Computed values

tetragonal (P42/nmc) ZrO2 with Tm on 12.5% of the cation sites and compensating vacancies on 3.12% of the O sites, stress-free, one quasi-random Zr28Tm4O62 cell
functional: r2SCAN+rVV10
average Z*_Born(Tm): 3.96 e
average Z*_Born(Zr): 5.39 e
average Z*_Born(O): -2.69 e